{"compound": "beta-Si3N4", "system": "indium-for-silicon substitution (In_Si)", "method": "r²SCAN with HSE06 band edges + a polaron self-interaction correction", "remark": "such peaks were too low in GaN; this method missed its lab check on levels", "peak emission energy E_em for electron capture at charge 0 (if radiative) [eV]": 3.95}
{"compound": "3C-SiC", "space_group": "F-43m", "system": "iron interstitial (Fe_i)", "method": "r²SCAN with HSE06 band edges + a polaron self-interaction correction", "remark": "a lower state may be missing; a charge may not be stable; such peaks were too low in GaN", "vertical emission energy for radiative hole capture by the +1 state [eV]": 1.15}
{"compound": "ferroelectric orthorhombic HfO2", "system": "vanadium-for-hafnium substitution", "method": "r²SCAN with HSE06 band edges", "remark": "such peaks were too low in GaN; this method missed its lab check on levels", "peak emission energy E_em for electron capture at charge 0 (if radiative) [eV]": 2.07}
{"compound": "ZrO2", "space_group": "P4_2/nmc", "system": "arsenic-for-oxygen substitution (As_O)", "method": "r²SCAN with HSE06 band edges", "remark": "such peaks were too low in GaN; this method missed its lab check on levels", "vertical emission energy for radiative hole capture by the -1 state [eV]": 2.19}